formula	space group	system	method	remark	fault energy per unit area [mJ/m²]
SiC	P63mc	extrinsic stacking fault on (0001)	HSE06 on r2SCAN geometries	not checked against measurements	-39.0
gallium mononitride	F-43m, no. 216	antiphase domain boundary on (110), after sliding sideways from the ideal structure	HSE06 on r2SCAN geometries	not checked against measurements	3713
indium monoarsenide	F-43m, no. 216	antiphase domain boundary on (110), after sliding sideways from the ideal structure	LDA on r2SCAN geometries	not checked against measurements	370
gallium monophosphide	P63mc, no. 186	prism-plane stacking fault with (11-20) fault plane, with a shift of 1/2[1-101]	PBEsol on r2SCAN geometries	not checked against measurements	499